Calculated properties

compound	space group	functional	remark	maximum zone-center phonon frequency (no LO-TO splitting) [cm⁻¹]
CLaOs₂Zn₂	P4/mmm	HSE12	without LO-TO splitting	527
Co₃FeHf₂	P6₃/mmc	PET-OMat-S (machine-learned potential)	without LO-TO splitting	311